{"compound": "underdense amorphous InGaZnO₄ of density 5.24 g/cm³", "system": "O atom (of a hydroxyl; neighbours Zn at 1.96 Å (which has 4 O), In at 2.13 Å (5 O); H at 0.966 Å; 0.97 Å from the defect) at interstitial H (charge +1; as a hydroxyl; nearest metals Zn at 2.5 Å, In at 2.7 Å, Ga at 3.2 Å, Ga at 3.4 Å and Zn at 3.5 Å)", "method": "LAK ΔSCF on r2SCAN geometries", "remark": "a learned potential made the glass; without the cell's charged background, about 0.2 eV higher per unit of positive charge", "EB(O 1s) − ⟨EB(O 1s, defect-free film)⟩ [eV]": 1.67}